First-principles data

Within r2SCAN, Si_As in cubic boron arsenide [F-43m] (in the q = -1 charge state) is found to have a d(Si–B) for the 4 closest B atoms of 2.03 angstrom and a Si–B stretching force constant for the 4 nearest B neighbors of 9.1 eV/Å².